Within a mean-field microkinetic model on rev-vdW-DF2 (worse than guessing on published processes), thermal ALD of ScSi on Sc/Si-terminated ScSi(010) (axes c < a < b) from Sc(Me-amd)Cp2, then Si2H6 (doses: 10 Pa for 2 s then 100 Pa for 10 s, with 5 s purges, Me-amd: N,N'-dimethylacetamidinate) (remark: this model missed its lab check; the model has no silicide that is richer in Si; the precursor already loosens a ligand as it lands; the model has no sink for the precursor's carbon, so any that stays limits growth; no growth of ScSi, with solid SiC favoured; that may be false, as this functional puts deposition too far uphill) is found to have a net Sc growth per cycle at 100 °C of 0.00 atoms/nm², a net Sc growth per cycle at 200 °C of 0.00 atoms/nm², a net Sc growth per cycle at 300 °C of 0.0050 atoms/nm² and a net Sc growth per cycle at 400 °C of 0.00 atoms/nm².